rev-vdW-DF2 run on hydroxylated α-cristobalite SiO2(101) (single silanols, 4.9 OH/nm²), band of the O-H stretch of weakly hydrogen-bonded OH bonded to Si (one mode per cell) at the reacting site after the step O-H* + SiH2I2 → O-SiH2I* + HI, A_cell = 1.6 nm² (remark: the product may have lower forms) finished: mean bond distance of the stretching bonds = 0.979 Å
PBEsol on HSE06 geometries run on monoclinic HfO2 (space group P21/c), titanium replacing hafnium next to calcium replacing hafnium, charge -1, spin 1/2, about C1 symmetry, nucleus: O with 1 Ti at 1.87 Å, 1 Hf at 2.12 Å and 1 Ca at 2.53 Å, 2.16 Å from the atom with the most spin (remark: this charge is never the stable one) finished: a_iso(¹⁷O) = -33.0 MHz, electron–nuclear dipolar coupling constant T for ¹⁷O (A∥ = A_iso + 2T) = -56.4 MHz, ¹⁷O nuclear quadrupole coupling e²Qq/h = -5.41 MHz, net spin within the atom's Voronoi cell = 0.369 electrons